formula & space group & case & theory & remark & result \\
\hline
Pt(CO)$_{2}$(PH$_{3}$)⁺ + CO + 2e⁻ channel in electron ionization of gas-phase Pt(CO)$_{3}$(PH$_{3}$) & - & - & PBE0-D3(BJ)//ωB97X-D3(BJ) & not checked against measurements & thermochemical threshold E$_{th}$(0 K) 8.54 eV \\
elementary step Al(CH$_{3}$)$_{2}$Cl* → Al(CH$_{3}$)$_{2}$* + Cl* on the Al-terminated (001) surface of θ-phase CuAl$_{2}$ at a preadsorbed N coverage of 10.9 nm⁻² & - & in-plane cell area 1.46 nm² & harmonic transition-state theory on r2SCAN+rVV10//rev-vdW-DF2 & the same calculation in rev-vdW-DF2 missed its lab check on clean surfaces' barriers; the surface itself rearranges; may include a further rebuilding of the surface & base-10 logarithm of the forward reaction rate constant in s⁻¹ at 200 °C 3.0; base-10 logarithm of the forward reaction rate constant in s⁻¹ at 300 °C 4.8; base-10 logarithm of the forward reaction rate constant in s⁻¹ at 400 °C 6.1; log10 k$_{b}$ (s⁻¹ per site, unit coverages) at 300 °C 12.3 \\
interstitially incorporated Hf in amorphous WN & - & initially placed in the largest voids and relaxed, averaged over sites & DFT (r2SCAN) & this method missed its lab check; a learned potential made the glass; other atoms move most in some hops; the glass settled further at some sites; some hops don't start from their lowest state; single hops understate the barrier to diffusion & activation energy of the lowest-barrier elementary jump 1.57 eV; solution energy at the easiest hop's saddle against bulk Hf -0.62 eV \\
bare NiSi (010) substrate (Pnma axes, b < a, c) & - & surface Si atom (bonded to 4 Ni and Si, and to C of the adsorbate; 0.1 Å above the adsorbate-free surface's top heavy atom; one of 2 alike) beside intact adsorbed pyridine, adsorbate coverage of 0.89 per nm² & PBEsol ΔSCF on r2SCAN+rVV10 geometries & its lab check passed, but had no case like this; the thin slab distorts; the surface is metastable, as it has a lower form & BE(Si 2p3/2) relative to the Fermi edge with single-line experimental calibration 99.62 eV; ΔE$_{B}$(Si 2p3/2) relative to the substrate line -0.14 eV \\
dissociation of adsorbed CH$_{2}$CHCHC into adsorbed CHCHCHC and H on Ru(10$\bar{1}$1) & - & - & rev-vdW-DF2 & - & stretched C-H bond length in the TS geometry (bond breaking) 1.65 Å; ν‡ (magnitude of the imaginary frequency, fixed slab) 829 1/cm; net atomic Bader charges summed over the adsorbate in the transition state -0.86 e; ZPE difference between transition state and initial state -0.12 eV \\
zinc-blende InAs & F-43m & Ni on In's site & r2SCAN+rVV10 & this charge state isn't settled & Ni–As nearest-neighbour bond length for charge 0 2.36 Å; nickel displacement from the lattice site in the 0 charge state 0.08 Å \\
Si & Fd$\bar{3}$m, cubic & ordered substitutional alloy with Te occupying 1/16 of the Si sites, neutral Si$_{15}$Te supercell, space group F$\bar{4}$3m, (111)[11$\bar{2}$] shear, all other stress components relaxed & RPBE & - & Cauchy shear stress at 42% shear strain 5.99 GPa \\
c-BAs & - & Sb atom occupying an As lattice site, Δμ$_{i}$ = 0 for all elements, relative to the elemental phases & r2SCAN with HSE06 band edges & not checked against measurements & formation energy with the Fermi level at midgap 1.31 eV; ground-state defect charge for E$_{F}$ − E$_{V}$ = E$_{g}$/2 0.00 e \\
low-density a-InGaZnO$_{4}$ model with ρ = 4.75 g·cm⁻³ & - & O atom (bonded to 2 Ga and 1 Zn; 3.25 Å from the defect) at an O vacancy (charge 0; the missing O was bonded to 1 In and 2 Ga; nearest metals In at 1.6 Å, Ga at 1.6 Å, Ga at 2.5 Å, Ga at 3.3 Å and Ga at 3.6 Å) & HSE06 on r2SCAN geometries & such values missed their lab check; a learned potential made the glass; includes a lasting rearrangement of the glass & ¹⁷O quadrupolar coupling constant C_Q 4.89 MHz \\
gaseous GaCl2(StBu)⁻ & - & doublet, anion of: (tert-butanethiolato)dichlorogallium & ωB97X-D3(BJ) & - & distance from the Ga centre to the nearest ligand Cl atom 2.256 Å; longest Ga(center)–Cl(ligand) distance 2.282 Å; distance between Ga and S 2.295 Å; θ_Cl-Ga-Cl 108 degrees; narrowest Cl–Ga–S angle 103 degrees; largest ∠Cl–Ga–S 111 degrees \\
the gas-phase dissociative electron attachment e⁻ + CrCl2 → CrCl + Cl⁻ & - & - & ωB97M-V//ωB97X-D3(BJ) & not checked against measurements & thermochemical threshold E$_{th}$(0 K) 0.22 eV \\
non-crystalline In–Ga–Zn oxide with [In]:[Ga]:[Zn] = 4:2:3 & - & O atom (bonded to 1 In, 1 Ga and 1 Zn at 1.83 to 2.21 Å) (the higher in coupling of 2 such), non-defective cell, melt-quench realization 3 & LAK on r2SCAN geometries & such values missed their lab check; a learned potential made the glass & ¹⁷O quadrupolar coupling constant C_Q 5.45 MHz \\
gaseous MoCl2(CO) & - & name: carbonyldichloromolybdenum & ωB97M-V without VV10//ωB97X-D3(BJ) & a ground state's spin is unsure & μ 2.09 D \\
the reaction Me-amd* → CH3NC(CH3)NCH2* + H* on Al/Ir-terminated IrAl(110) & - & Me-amd: N,N'-dimethylacetamidinate & optB88-vdW//rev-vdW-DF2 & the same calculation in rev-vdW-DF2 missed its lab check & forward barrier E$_{a}$,fwd, referenced to the adsorbed reactant 0.69 eV \\
SiHOCH(CH2N(CH3)2)(CH3) adsorbed on Si-terminated NiSi2(111) & - & - & rev-vdW-DF2 & - & d(O–Si) in the adsorbate 1.67 Å; d(Si–H) in the adsorbate 1.49 Å \\
Ge–S oxidation by H$_{2}$O$_{2}$(aq) in GeS$_{2}$ modeled as the GeH$_{2}$(OH)-SGeH$_{3}$ cluster & - & 3 extra explicit H2O, [etchant] = 1 M, multistep oxidation pathway & LC-ωPBE-D3(BJ)/SMD//B3LYP-D4 & this method missed its lab check & ΔG(TS4) vs. separated reactants (Ge-S breaks, H transfer, 25 °C) -88.9 kJ/mol; G$_{rel}$ of the product complex (25 °C, reference: infinitely separated reactants) -156.2 kJ/mol \\
gaseous Te(OMe) & - & name: methoxotellurium & CCSD(T)//ωB97X-D3(BJ) & not checked against measurements & vertical ionization energy 8.39 eV; adiabatic ionisation potential (AIP) 8.31 eV; E(neutral) − E(anion) with both at the neutral equilibrium geometry 1.71 eV; adiabatic electron affinity (AEA) 1.89 eV; vertical detachment energy of the anion 1.93 eV \\
polar orthorhombic ZrO$_{2}$ with Ce substituting for 6.25% of the cations & - & (111) film, in-plane biaxial strain +3%, a single quasi-random Zr$_{30}$Ce$_{2}$O$_{64}$ configuration & DFT (r2SCAN) & not checked against measurements & cell length a 5.374 Å; unit-cell dimension along the b axis 5.169 Å; cell parameter c 5.170 Å \\
non-crystalline In–Ga–Zn oxide with [In]:[Ga]:[Zn] = 1:1:2 & - & O atom (neighbours Zn at 1.88 Å (which has 3 O), Zn at 1.95 Å (4 O), In at 2.17 Å (6 O); H at 2.28 Å; 2.28 Å from the defect) with the most spin in its sphere at interstitial H (charge 0; as H on metal; nearest metals Zn at 1.7 Å, Zn at 2.0 Å, Ga at 2.6 Å, Ga at 3.3 Å and In at 3.3 Å) & LAK on r2SCAN geometries & a learned potential made the glass; the structure isn't a minimum in HSE06; this form is never the stable one in HSE06 & integrated s spin density within the atom's PAW sphere 0.006 electrons; p spin population ρ$_{p}$ inside the atom's PAW sphere 0.278 electrons \\
cleavage of the ZnCl–Cl bond in gas-phase ZnCl$_{2}$ & - & - & r2SCAN-D4//ωB97X-D3(BJ) & not checked against measurements & bond dissociation energy D_0 4.36 eV \\
COOH adsorbed on Si-terminated TaSi2(10-12) & - & - & RPBE//rev-vdW-DF2 & the same calculation in rev-vdW-DF2 missed its lab check & formation energy referenced to gas-phase H$_{2}$O, CH$_{4}$ and H$_{2}$ 2.01 eV \\
non-crystalline In–Ga–Zn oxide with [In]:[Ga]:[Zn] = 2:2:1 & - & In atom (bonded to 5 O; 2.78 Å from the defect) at interstitial H (charge -1; as a hydroxyl; nearest metals In at 2.6 Å, In at 2.6 Å, In at 2.8 Å, Zn at 3.1 Å and In at 3.2 Å) & DFT (r2SCAN) & such values missed their lab check, which had only other elements; a learned potential made the glass; metals trap two of the electrons, and in HSE06 such forms are almost never as stable as charge +1; includes a lasting rearrangement of the glass & ¹¹⁵In NQCC (C_Q) 71 MHz; quadrupolar asymmetry parameter η$_{Q}$ 0.84 \\
non-crystalline In–Ga–Zn oxide with [In]:[Ga]:[Zn] = 1:1:4 & - & O atom (neighbours Zn at 1.96 Å (which has 4 O), In at 2.06 Å (5 O), Zn at 2.07 Å (5 O), Zn at 2.24 Å (5 O)), defect-free quenched configuration #3, spectral broadening 1 eV, measured ZnO peak used as the energy calibration standard & r2SCAN with a full core hole & not checked against measurements; a learned potential made the glass & X-ray absorption cross-section σ at O K-edge peak 1 of 2 1.08 Mb; O K-edge XAS peak cross-section (peak 2 of 2) 0.70 Mb \\
a-In-Ga-O (cation ratio In:Ga = 1:2) & - & O vacancy holding two H (charge +1; as H2; the missing O was bonded to 4 Ga; nearest metals Ga at 1.9 Å, Ga at 2.2 Å, Ga at 2.3 Å, Ga at 2.3 Å and Ga at 3.3 Å) & DFT (r2SCAN) & not checked against measurements; a learned potential made the glass; this form is never the stable one in HSE06 & overall ESR hyperfine broadening from In, Ga and H nuclei (standard deviation σ) 73.1 mT; standard deviation σ of the entire In, Ga and H hyperfine pattern in ESR after removing the nucleus with the largest contribution 15.8 mT; spin participation number divided by the number of atoms in the cell (N ≈ 180) 0.042 \\